{"formula": "Ba2ZrTiO6", "sg": "P4mm", "case": "La substituting for Zr, 1 in 4", "xc": "PET-OMat-S (machine-learned potential)", "substitution energy [eV]": 3.12}
{"formula": "(112̄0)-oriented NbMoN₂ surface", "sg": "P6̄m2", "case": "slab thickness = 5.9 Å", "xc": "DFT-PBEsol", "mean distance to the nearest neighbour [Å]": 2.065, "distance between the film's outermost nuclei [Å]": 4.345, "shortest distance between two atoms [Å]": 2.019}
{"formula": "laurite (ruthenium disulphide)", "case": "(001)-oriented surface, slab thickness = 11.2 Å", "xc": "DFT-HSE06", "ionization potential [eV]": 5.74}
{"formula": "(100)-oriented TaZrN surface", "sg": "P4/nmm", "case": "slab thickness = 6.2 Å", "xc": "DFT-PBE", "density of states within about 0.2 eV of the Fermi level [states/eV per atom]": 1.018}